| formula | space group | case | theory | calculated direct–fundamental bandgap difference ΔE$_g$ with spin-orbit coupling (SOC) [eV] |
|---|---|---|---|---|
| Cs2PoI6 | Fm-3m | gap: HSE06, wavelength: 589, thickness: 500 | HSE06 (with PBE's spin-orbit coupling added) | 0.00 |